First-principles data

Task: estimate the HSE06 result for yttrium bismuth antimonide (Y4Bi3Sb) (Cmmm) (remark: without LO-TO splitting).
Answer: highest zone-center phonon 178 cm-1

Q: What does r²SCAN give for Pd6In3Mg2Ga intermetallic (Cmmm) (remark: without LO-TO splitting)?
A: The highest zone-center phonon is 278 cm-1.

Task: estimate the PET-MAD-S 1.6 (machine-learned potential) result for Ta2W4Mo intermetallic (R-3m) (+1.6% [0001] uniaxial strain, lateral dimensions fixed) (remark: without LO-TO splitting).
Answer: highest zone-center phonon 202 cm-1

Task: estimate the PBEsol result for ordered Hf0.25Zr0.75Ag2 (Immm) (remark: without LO-TO splitting).
Answer: highest zone-center phonon 201 cm-1